crystal  system  theory  remark  result
F/Si(100) at a coverage of 10.2 nm⁻² (substrate initially bare with p(2×2) buckled dimers)  recoil ejection of SiF2 from the surface, entire SiF2 fragment knocked perpendicularly away from the surface, initially held by 2 Si–Si bonds with its Si atom 1.49 Å lower than the highest atom, lateral cell area 1.18 nm², 0 K  HSE06 on r2SCAN geometries  the same calculation in r2SCAN missed its lab check on differences between elements' cohesive energies  frozen-atom removal energy (to take neutral SiF2 far away with every atom frozen) 3.34 eV
alpha-cristobalite SiO2 (101) (fluorine coverage: 4.9 atoms/nm²)  recoil ejection of F from the surface, kick 25° from the outward normal at a random open azimuth to the F atom, which has 1 F-Si bond to the surface and is outermost, 1.63 nm² cell at 0 K  PBEsol on r2SCAN geometries  not checked against measurements  frozen-atom removal energy (to take neutral F far away with every atom frozen) 7.38 eV